When the band of the Si-O stretch of OH bonded to Hf and Si (one mode per cell) at the reacting site before the step O-H* + O-HfI3* → (O)2HfI2* + HI (earlier: HfI4 binds at O-H and loses I as HI) on amorphous SiO₂ surface with 4.1 OH groups per nm² (in-plane cell area of 1.5 nm²) is calculated with r²SCAN+rVV10 (remark: not checked against measurements; one small patch, and a learned potential made the glass), the infrared intensity (per cell, field normal to the surface) is 11 km/mol. When phosphorus on the silicon site near the Si₄O₅N₂/silicon(001) interface (site in the amorphous Si₄O₅N₂ film, 1.6 Å off interface 2, bonds to 1 nitrogen and 3 oxygen) is calculated with HSE (remark: one site in one model; one charge is only metastable; includes a wider rearrangement of the stack; this method missed its lab check), the transition level above valence band of Si (+1/0) is 1.48 eV, the transition level below conduction band of Si (+1/0) is -0.36 eV, the transition level above valence band of amorphous Si4O5N2 (+1/0) is 3.75 eV, the transition level below conduction band of amorphous Si4O5N2 (+1/0) is 2.26 eV, the transition level above valence band of Si (+1/-1) is 1.43 eV and the transition level below conduction band of Si (+1/-1) is -0.31 eV. When the tantalum–carbon complex (Ta(Hf)–C(O)) in monoclinic hafnia (charge +2, spin 1/2, on the O site with 3 Hf at a mean 2.08 Å, about C1 symmetry, nucleus: Hf with 6 O at 2.06 to 2.24 Å and 1 C at 2.28 Å, 2.28 Å from the atom with the most spin) is calculated with PBEsol on HSE06 geometries (remark: hardly checked against measurements for such a metal; the isotropic part lacks core polarization), the isotropic ¹⁷⁷Hf hyperfine coupling a is -10.7 MHz and the axial ¹⁷⁷Hf hyperfine coupling b (A∥ = a + 2b) is 0.92 MHz. When the reaction SiH₃N(CH₃)₂* → N(CH₃)₂* + SiH₃* on Si-terminated tetragonal MoSi₂(112) precovered with 14.5 F per nm² (in-plane cell area 1.24 nm²) is calculated with harmonic transition-state theory on rev-vdW-DF2 (remark: this method missed its lab check on clean surfaces' barriers; the surface itself rearranges; the layer has a lower arrangement that the search missed; the barrier may be too high, as the path starts above the reactants' lowest state; the layer rearranges into a higher form than its reference, and a lower one may exist; may include a further rebuilding of the surface; may be too fast, as any rise to the separated fragments isn't counted), the log10 of the forward rate constant in s⁻¹ (200 °C) is -19.0, the log10 of the forward rate constant in s⁻¹ (300 °C) is -13.7 and the log10 of the forward rate constant in s⁻¹ (400 °C) is -9.9. We ran r²SCAN on HSE06 geometries on Hf on In's site next to interstitial O in bixbyite In2O3 [Ia-3] (charge 0, spin 1/2, on the In site with 6 O at a mean 2.19 Å, about C1 symmetry, nucleus: O with 1 Hf at 2.01 Å, 1 O at 2.09 Å and 1 In at 2.10 Å, part of the defect and with the most spin) (remark: this charge is never the stable one) and found that its quadrupole coupling eQVzz/h of ¹⁷O is -8.90 MHz and its net spin on the atom (in its Voronoi cell) is 0.547 electrons. We ran ωB97M-V//r²SCAN+rVV10 on SiMe4 adsorbed on bare In0.5Ga0.5As(110) (not dissociated, surface concentration 0.69E14 cm-2) (remark: the same calculation in r2SCAN+rVV10 missed its lab check; the alloy is an ordered stand-in) and found that its adsorption energy (negative if bound) is -0.60 eV. We ran HSE on the vacancy–germanium complex (V(C)–Ge(Si)) in 4H-silicon carbide (at the h site of Si and the k site of C, spin moment 0 μB in charge state +2 and 1 μB in charge state +1) (remark: such values missed their lab check) and found that its emission width at 0 K (hole capture at charge +1) is 0.40 eV. We ran GGA-PBEsol on an adsorbed Co monomer at a type-B step (triangular microfacet) on Pd(111) (remark: the adatom is metastable, as it's lower once it enters or rearranges the surface) and found that its energy at the step's foot relative to the terrace is -0.880 eV. We ran r²SCAN on substitutional Y on the Cu site in amorphous Cu₅₀Ta₅₀ (averaged over sites) (remark: not checked against measurements; a learned potential made the glass; some hops differ from the host atom's; only 2 sites gave a value; sites were chosen for an easy hop of the host's atom) and found that its binding energy to a neighbouring Cu vacancy (positive if they attract) is 0.93 eV. We ran r²SCAN on He trapped at a vacancy of Al in TiAl3 [I4/mmm] (the lowest of the inequivalent Al sites, He next to 4 Ti and 8 Al) (remark: rough, from a coarse k-mesh) and found that its relaxation volume is 0.5 Å³. When the band of the antisymmetric N-H stretch of hydrogen-bonded NH2 bonded to Al (2 modes per cell) at the reacting site after the step N-H* + N-Hf(NH2)3* → (N)2Hf(NH2)2* + NH3 (earlier: HfCl4 binds at N-H and loses Cl as HCl, then NH3 replaces the grafted group's Cl with NH2, releasing HCl (three times)) on AlN(10-10), with one NH2 on each top Al and one H on each top N (0.9 nm² cell) is calculated with rev-vdW-DF2 (remark: the product may have lower forms), the harmonic wavenumber (intensity-weighted mean) is 3460 cm-1. When the reaction RhCl(CO)2* → RhCl(CO)* + CO* on Si-terminated MnP-type RhSi(011) (axes b < a < c) precovered with 7.6 CH3 per nm² (in-plane cell area 1.58 nm²) is calculated with r²SCAN+rVV10//rev-vdW-DF2 (remark: the same calculation in rev-vdW-DF2 missed its lab check on clean surfaces' barriers; the layer rearranges into a higher form than its reference, and a lower one may exist; the search may have missed a lower arrangement of the layer; the barrier may be far too high, as the top wasn't joined to the reactant; no saddle, as the path falls straight to the products), the energy of the proposed path's top relative to the gas-phase reactant is -1.64 eV. When the reaction Li* + F* + Hacnac(g) → Li vacancy + Li(acnac)(g) + HF(g) (acnac = 4-iminopent-2-en-2-olate) at a top Li atom (originally bonded to 5 F) on (100) LiF surface (surface area of 1.18 nm² per cell) is calculated with ωB97M-V//r²SCAN+rVV10 (remark: r2SCAN+rVV10 missed its lab check on which materials etch), the overall reaction energy per atom removed is 3.75 eV. We ran binary-encounter-Bethe (BEB) theory on G0W0 levels//ωB97X-D3(BJ) on gaseous Nb(NtBu)Cl3 (name: (tert-butylimido)trichloroniobium) (remark: not checked against measurements) and found that its electron-impact ionization rate coefficient (Maxwellian electrons, kT = 2 eV) is 5e-16 m³/s, its electron-impact ionization rate coefficient (Maxwellian electrons, kT = 3 eV) is 4.8e-15 m³/s, its electron-impact ionization rate coefficient (Maxwellian electrons, kT = 5 eV) is 3.5e-14 m³/s and its electron-impact ionization rate coefficient (Maxwellian electrons, kT = 10 eV) is 1.9e-13 m³/s. When interstitial O in amorphous In-Ga oxide (In:Ga = 1:5) (mean over sites) is calculated with DD-PBE0 (remark: a learned potential made the glass; not checked against measurements; a lower hop is often missed), the lowest single-hop barrier (charge -2, the spare oxide ion moves on) is 0.92 eV. When scandium nitride (ScN) [Fm-3m] (under (110)[1-10] shear, all other stress components relaxed) is calculated with r²SCAN (remark: on a k-mesh that may miss the band edges), the calculated band gap (at 0% shear strain) is 0.33 eV, the calculated band gap (at 1.4% shear strain) is 0.29 eV and the calculated band gap (at 3.5% shear strain) is 0.24 eV.